Q: What does LDA (charged gate) give for F|Si1Ge2Si1|F at +3% strain with 10.5×10¹² electrons per cm²?
A: The Stark shift of the gap is -42 meV.